DFT results

Fe2Pd5Pt in I4/mmm by DFT-HSE06 => excess enthalpy over a mechanical mixture of Pm3̄m FePt₃ and Pm3̄m FePd₃ -5.219 meV per atom, Poisson's ratio (Hill) 0.331, polycrystalline longitudinal sound velocity 4.902 km/s, shear sound speed (polycrystalline) 2.466 km/s, θ_D from the mean sound velocity 337.6 K
FePdPt2 in P4/mmm by rVV10 (remark: doubtful: it includes the strain energy of another functional's geometry) => excess enthalpy over a mechanical mixture of Pm3̄m FePt₃ and Pm3̄m FePd₃ -9.635 meV per atom